Computed values

Calculations on orthorhombic Ag2In (Cmcm, orthorhombic) (under biaxial strain of -0.75% in the (001) plane) with v2-sregTM yield an average DOS within approximately ±0.2 eV of the Fermi level of 0.283 states/eV per atom.
Calculations on Ta4CuGa (I422) with TM yield an average DOS within approximately ±0.2 eV of the Fermi level of 0.639 states/eV per atom.
Calculations on orthorhombic Pb4SSe2Te (Cmmm, orthorhombic) with LDA yield a formation energy from the elements of -0.6 eV/atom.
Calculations on monoclinic Rb2NaInCl4 (P2/m, monoclinic) (in the unit cell of Rb2NaInBr4) with HSE06 yield a theoretical direct band gap of 4.303 eV.
With HSE06, we obtain for orthorhombic YIn2AlN4 (Cmmm, orthorhombic) a theoretical direct band gap of 1.444 eV.
With PET-MAD-S 1.6 (machine-learned potential), we obtain for tetragonal Ti2VPd (P4_2/mmc, tetragonal) a K0 of 145 GPa.
With PBEsol, we obtain for cubic Pd6InSn (Fm-3m, cubic) a lowest zone-centre optic mode frequency (negative when imaginary) of 49.85 1/cm, a λe-ph of 0.279 and an electron mean free path (EMFP) at 300 K of 8.161 nm.
With r2SCAN, we obtain for cubic Mg4SSe3 (Pm-3m, cubic) (uniaxial [110] strain of +0.8%) a D_calc of 3.844 g/cm^3, a mean nearest-neighbour distance of 2.695 angstrom, a smallest first-neighbour distance of magnesium of 2.695 angstrom, a maximum distance from Mg to its first-shell neighbors of 2.709 angstrom and a mean transverse strain ε_trans of -0.169 %.
With AM05, we obtain for orthorhombic FeTaO4 (iron(III) tantalate) (F222, orthorhombic) a magnetization M of 0.0 μB per atom.
Calculations on monoclinic Rb2InScS4 (P2/m, monoclinic) with r2SCAN (remark: without LO-TO splitting) yield a highest Γ-point phonon frequency of 304 1/cm.
Calculations on rhombohedral CsNO3 (cesium nitrate) (R3m, rhombohedral) with PBEsol yield a formation energy from the elements of -1.1 eV/atom. Experimentally, CsNO3 (P31) has a formation enthalpy of -506 kJ/mol (298 K).
With LDA, we obtain for RbLi2Bi (Fm-3m) a directionally averaged hole effective mass (harmonic mean) of 0.135 mₑ, a Hill shear modulus of 13.63 GPa, a Young's modulus (Voigt–Reuss–Hill average) of 34.55 GPa, a second-order elastic constant C11 of 58.20 GPa and a second-order elastic constant C12 of 8.08 GPa.